[HSE06] Ti2ZrO in Cmmm, No. 65: density of states within about 0.2 eV of the Fermi energy = 0.418 states/eV per atom, mean Fermi velocity ⟨vF⟩ = 3.920 10⁵ m/s
[optB88-vdW] AuGeSiP3 in Cm, No. 8: density of states within about 0.2 eV of the Fermi energy = 0.128 states/eV per atom